When Cd2Zn5S7 in R3m is calculated with HSE06 hybrid DFT, the calculated largest eigenvalue gap in the neighborhood of the Fermi level is 2.591 eV and the calculated occupied-unoccupied gap is 2.591 eV.
We ran DFT (PBEsol) on Hf4PtAu7Al4 in Imm2 (middle pair) and found that its density of electronic states g(E) within roughly 0.4 eV on either side of the Fermi level is 0.296 states/eV per atom.